{"formula": "α-AlF3(11-20) surface", "case": "reaction Al* + 3 F* + 2 NH3(g) → Al vacancy + AlF3(NH3)2(g) at a top Al atom (originally bonded to 5 F), 1.39 nm² slab cell", "xc": "r2SCAN+rVV10", "remark": "not checked against measurements", "energy of the overall reaction per atom removed [eV]": 1.44}
{"formula": "(10-14) surface of NiCl2 with one extra NiCl2 unit", "case": "reaction Ni* + 2 Cl* + 2 HI(g) → NiI2(g) + 2 HCl(g) at the added Ni atom (originally bonded to 4 Cl), 1.44 nm² slab cell", "xc": "ωB97M-V//r2SCAN+rVV10", "remark": "r2SCAN+rVV10 missed its lab check on which materials etch; a lower magnetic state may exist", "energy of the overall reaction per atom removed [eV]": 1.11}
{"formula": "bulk SrF2 crystal", "sg": "Fm-3m", "case": "etch reaction SrF2(s) + 2 PMe3(g) → SrF2(PMe3)2(g)", "xc": "r2SCAN+rVV10", "energy of the overall reaction per atom removed [eV]": 3.12}
{"formula": "β-ZrF4 (100) surface", "case": "reaction Zr* + 4 F* + 4 CH3COOH(g) → Zr vacancy + Zr(CH3COO)4(g) + 4 HF(g) at a top Zr atom (originally bonded to 6 F), 1.54 nm² slab cell", "xc": "HSE06-D3(BJ)//r2SCAN+rVV10", "remark": "r2SCAN+rVV10 missed its lab check on which materials etch", "energy of the overall reaction per atom removed [eV]": 3.60}
{"formula": "ZrO2(-111) (monoclinic, fluorinated surface, 18.0 F/nm²)", "case": "reaction Zr* + 4 F* + 3 CH3OH(g) → Zr vacancy + ZrF(OCH3)3(g) + 3 HF(g) at a top Zr atom (originally bonded to 6 F; already out on the surface, 6.4 Å from its lattice site), restructured surface, 1.33 nm² supercell", "xc": "ωB97M-V//r2SCAN+rVV10", "remark": "r2SCAN+rVV10 missed its lab check on which materials etch; the surface has many rebuilt forms, and lower ones may exist; the surface is metastable, as it has a lower form", "energy of the overall reaction per atom removed [eV]": 3.82}
{"formula": "β-ZrF4(100) with one added ZrF4 unit", "case": "reaction Zr* + 4 F* + iPrOH(g) → ZrF3(OiPr)(g) + HF(g) at the added Zr atom (originally bonded to 6 F), 1.54 nm² cell", "xc": "RPBE//r2SCAN+rVV10", "remark": "r2SCAN+rVV10 missed its lab check on which materials etch", "energy of the overall reaction per atom removed [eV]": 0.21}
{"formula": "bare MgO(100)", "case": "reaction Mg* + 2 HCl(g) + 2 NMe3(g) → Mg vacancy holding 2 H + MgCl2(NMe3)2(g) at a top Mg atom (originally bonded to 5 O), 1.41 nm² cell", "xc": "ωB97M-V//r2SCAN+rVV10", "remark": "not checked against measurements", "energy of the overall reaction per atom removed [eV]": -1.59}
{"formula": "bulk InF3 crystal", "sg": "R-3c", "case": "etch reaction InF3(s) + 3 iPrOH(g) → In(OiPr)3(g) + 3 HF(g)", "xc": "rev-vdW-DF2//r2SCAN+rVV10", "remark": "only r2SCAN+rVV10 has a lab check's verdict", "energy of the overall reaction per atom removed [eV]": 3.63}
{"formula": "SnF4 surface with (001) orientation", "case": "reaction Sn* + 4 F* + 4 H2(g) → Sn vacancy + SnH4(g) + 4 HF(g) at a top Sn atom (originally bonded to 6 F), 1.65 nm² slab cell", "xc": "ωB97M-V//r2SCAN+rVV10", "remark": "r2SCAN+rVV10 missed its lab check on which materials etch", "energy of the overall reaction per atom removed [eV]": 5.39}
{"formula": "Cu2O (111) surface, no adsorbates", "case": "reaction Cu* + HCl(g) + NH3(g) → Cu vacancy holding 1 H + CuCl(NH3)(g) at a top Cu atom (originally bonded to 1 O), 1.24 nm² slab cell", "xc": "r2SCAN+rVV10", "remark": "not checked against measurements; its electronic state is in doubt", "energy of the overall reaction per atom removed [eV]": -0.42}
{"formula": "bulk CdF2 crystal", "sg": "Fm-3m", "case": "etch reaction CdF2(s) + 2 NH3(g) → CdF2(NH3)2(g)", "xc": "HSE06-D3(BJ)//r2SCAN+rVV10", "remark": "only r2SCAN+rVV10 has a lab check's verdict", "energy of the overall reaction per atom removed [eV]": 1.45}
{"formula": "amorphous GaF3", "case": "reaction Ga* + 3 F* + 3 C2H6(g) → Ga vacancy + Ga(C2H5)3(g) + 3 HF(g) at a top Ga atom (originally bonded to 5 F), 1.39 nm² cell", "xc": "r2SCAN+rVV10", "remark": "this method missed its lab check on which materials etch; one site of one small amorphous model", "energy of the overall reaction per atom removed [eV]": 6.30}
{"formula": "bare α-Al2O3(0001)", "case": "reaction Al* + 3 HCl(g) + 2 THF(g) → Al vacancy holding 3 H + AlCl3(THF)2(g) at a top Al atom (originally bonded to 3 O), 1.37 nm² cell", "xc": "r2SCAN+rVV10", "remark": "not checked against measurements", "energy of the overall reaction per atom removed [eV]": -3.78}
{"formula": "bulk LaF3 crystal", "sg": "P-3c1", "case": "etch reaction LaF3(s) + 2 CF3COOH(g) → LaF(CF3COO)2(g) + 2 HF(g)", "xc": "r2SCAN+rVV10", "energy of the overall reaction per atom removed [eV]": 4.18}
{"formula": "bulk ScF3 crystal", "sg": "Pm-3m", "case": "etch reaction ScF3(s) + iPrOH(g) → ScF2(OiPr)(g) + HF(g)", "xc": "rev-vdW-DF2//r2SCAN+rVV10", "remark": "only r2SCAN+rVV10 has a lab check's verdict", "energy of the overall reaction per atom removed [eV]": 3.73}
{"formula": "bare bixbyite Sc2O3(111)", "case": "reaction Sc* + 3 H(Me2amd)(g) → Sc vacancy holding 3 H + Sc(Me2amd)3(g) (Me2amd = N,N'-dimethylacetamidinate) at a top Sc atom (originally bonded to 5 O), 1.67 nm² cell", "xc": "RPBE//r2SCAN+rVV10", "remark": "r2SCAN+rVV10 missed its lab check on which materials etch", "energy of the overall reaction per atom removed [eV]": 1.09}